Calculated properties

## platinum sulfide PtS2 (R-3m, rhombohedral), start: r²SCAN
GW (G0W0@r2SCAN) results
calculated energy gap: 1.50 eV
lab value: PtS2 (P-3m1): band gap = 0.95 eV (layer-type structure)

## vanadium oxide V4O5 (I4/m, tetragonal)
r²SCAN results
calculated energy gap: 0.36 eV

## Ni2RhIr2 intermetallic (C2/m, monoclinic)
r2SCAN+rVV10 results
formation energy per atom: 0.02 eV atom⁻¹

## Ho6Ni2Ga intermetallic (Immm, orthorhombic)
r²SCAN results
remark: 4f moments left out
total magnetic moment per atom: 0.00 μ_B/atom

## BaPd intermetallic (Cmcm, orthorhombic)
r2SCAN, from the optical spectrum results
free-carrier plasma frequency ω_p: 1.68 eV

## Ni2Pt intermetallic (Immm, orthorhombic)
r²SCAN results
total magnetic moment per atom: 0.67 μ_B/atom

## LiGaAs4 (F222)
r2SCAN+rVV10 results
formation energy per atom: -0.31 eV atom⁻¹

## copper gallium telluride Cu2Ga4Te7 (C2, monoclinic)
HSE06 results
total magnetic moment per atom: 0.00 μ_B/atom